First-principles data

K5TcO4Cl2 in Amm2 by r2SCAN → quadrupole coupling size (Cl) 5.96 MHz, highest NQR line (Cl) 3.11 MHz